Calculated properties

## Na2PtIBr5 (P1)
r2SCAN+D3(BJ) results
mean distance from Br to its nearest neighbour: 2.503 Å

## AuTlI3Br (Cc, No. 9)
r2SCAN+rVV10 results
mean distance from Br to its nearest neighbour: 2.492 Å
mean distance from I to its nearest neighbour: 2.643 Å

## Cs2Sn2Br2Cl3I (Amm2, No. 38)
HSE results
mean distance from Br to its nearest neighbour: 2.964 Å

## Rb2NaRhI4Br2 (C2/m, No. 12)
r²SCAN results
mean distance from Br to its nearest neighbour: 2.522 Å
mean distance from I to its nearest neighbour: 2.714 Å